First-principles data

reaction TiCl4* → TiCl3* + Cl* on Al-terminated γ-TiAl(110) precovered with 19.0 Ti per nm², slab cell with a surface area of 1.37 nm² by rev-vdW-DF2 (remark: the barrier may be too high, as the path starts above the reactants' lowest state; the surface itself rearranges; the layer rearranges into a lower form than its reference) → TS Ti···Cl distance (bond cleavage) 3.20 Å, magnitude of the imaginary vibrational wavenumber at the saddle point, slab kept rigid 47 1/cm, zero-point vibrational energy correction to the forward reaction barrier -0.01 eV